{"formula": "Be4TeO7", "sg": "F-43m", "xc": "PBE", "mean electronic dielectric constant ε∞": 3.388, "polarization-averaged long-wavelength refractive index": 1.841, "birefringence n∥ − n⊥ relative to the optic axis": 0.000}